Within LDA, a neutral N interstitial in Al (Fm-3m) (27-atom cell, from the pure elements) is found to have an E_form of -1.48 eV.